First-principles data

PBEsol+U, on the crystal relaxed again in that, with a U of 7 eV on Cu run on T′-neodymium cuprate (remark: the highest of several in any direction) finished: LO phonon at Γ = 577 cm⁻¹
DFT (PBEsol) run on rhombohedral potassium iodate (space group #160) (remark: of the electrons alone, at long wavelengths) finished: refractive index = 2.02, birefringence = 0.162 [observed: KIO3 (P1): refractive index = 1.8343 (at 589 nm, greatest principal value)]